| Formula | Symmetry | Theory | Remark | Energy of mixing from InSb and GaSb in the F-43m structure [meV/atom] |
|---|---|---|---|---|
| CuAu-ordered InGaSb2 | P-4m2 | HSE06+D3(BJ) | doubtful: it includes the strain energy of another functional's geometry | 16.69 |